Simulation summary

r2SCAN run on vanadium iron antimonide VFeSb (F-43m, No. 216) finished: E_form = -0.12 eV atom⁻¹